Calculated properties

Formula & Space group & Theory & Distance to the next valence band [eV] \\
\hline
ordered Rb$_{2.5}$Li$_{0.5}$Sb & P6$_3$/mmc, No. 194 & r2SCAN+rVV10 & 0.00 \\
NaGaOS & Pmc2$_1$, No. 26 & r2SCAN meta-GGA & 0.00 \\